Calculated properties

The (10-10) surface of Ti2AlN MAX phase (5.1 Å thin film) was studied in PBEsol, where its surface formation energy equals 2.6 J m⁻².
Within r²SCAN, the (110) surface of AgAl3 (P4/nmm) (10.2 Å film) is found to have a surface formation energy of 1.0 J m⁻².
Within PBEsol, the (010) surface of In3Al2PSb4 (Cm) (8.8 Å film) is found to have a surface formation energy of 0.5 J m⁻².
The (010) surface of Hg1 S2 Te3 Zn4 (Cm) (6.2 Å thin film) was studied in HSE06, where its surface formation energy equals 0.3 J m⁻².
Within PET-OMat-S (machine-learned potential), the (110) surface of Nb2WCrC2 (P4mm) (11.1 Å film) is found to have a surface formation energy of 1.9 J m⁻².
The (010) surface of Mg1 Rh1 Zr1 (Pnma) (9.4 Å thin film) was studied in r²SCAN, where its surface formation energy equals 1.4 J m⁻².
The (10-10) surface of Ag7Cu2 (P-3m1) (9.8 Å film) was studied in HISS (remark: doubtful: it includes the strain energy of another functional's geometry), where its surface formation energy equals 0.9 J m⁻².
Within PET-OMAD-S (machine-learned potential), the (0001) surface of La2 Pd6 Zn1 (P-3m1) (11.7 Å thin film) is found to have a surface formation energy of 0.9 J m⁻².
Within r²SCAN, the (10-11) surface of Co1 Ir1 (R-3m) (4.5 Å thin film) is found to have a surface formation energy of 2.5 J m⁻².
The (11-20) surface of Ag1 Au1 In2 Ni1 (P3m1) (4.4 Å thin film) was studied in r²SCAN, where its surface formation energy equals 0.9 J m⁻².
The (110) surface of As2 In3 Sb1 (Cmc2_1) (8.6 Å thin film) was studied in PBEsol, where its surface formation energy equals 0.4 J m⁻².
Within HSE06, the (110) surface of Nb5 W3 (P4/mmm) (6.8 Å thin film) (remark: doubtful: it includes the strain energy of another functional's geometry) is found to have a surface formation energy of 2.9 J m⁻².